Simulation summary

amorphous In-Ga-Zn oxide (In:Ga:Zn = 1:4:1), In atom (bonded to 5 O; 3.87 Å from the defect) at an O vacancy (charge 0; the missing O was bonded to 3 Ga; nearest metals Ga at 1.4 Å, Ga at 1.7 Å, Ga at 2.4 Å, Ga at 3.5 Å and In at 3.6 Å) / r2SCAN meta-GGA (remark: such values missed their lab check, which had only other elements; a learned potential made the glass) / ¹¹⁵In nuclear quadrupole coupling constant (C_Q) 123 MHz / EFG asymmetry parameter η 0.07
clean Ge(001)-2×1, reaction SnCl2(g) → SnCl2* (addition to dangling bonds; the Sn atom bridges the two sites) at neighbouring atoms of two dimers in one row (bare Ge and bare Ge), 2.56 nm² cell / HSE06-D3(BJ)//r2SCAN+rVV10 (remark: r2SCAN+rVV10 missed its lab check on barriers; a barrierless path may exist; a lower path may exist; other bonds change too; the saddle may be that of another motion) / activation energy of the reverse reaction 0.51 eV
single interstitial Zr atom in a-Si3N4, midgap Fermi level / r2SCAN meta-GGA (remark: not checked against measurements; a learned potential made the glass; no lower charge was tried; the guest binds to a flaw of the glass in some cells) / ground-state charge state 0.00 e
interstitial hydrogen close to the interface between Al2O3 and In0.5Ga0.5As(110), 8.0 Å into the In0.5Ga0.5As from interface 2, the lower (110) face of In0.5Ga0.5As against Al2O3, bonded to 1 As at charge +1, bonded to 1 Ga at charge -1 / r2SCAN meta-GGA (remark: one site in one model; one charge is only metastable; the same calculation in HSE06 missed its lab check) / energy of the +1/0 transition level relative to the valence-band edge of In0.5Ga0.5As 0.79 eV / energy of the +1/-1 transition level relative to the valence-band edge of In0.5Ga0.5As 0.49 eV / energy of the 0/-1 transition level relative to the valence-band edge of In0.5Ga0.5As 0.20 eV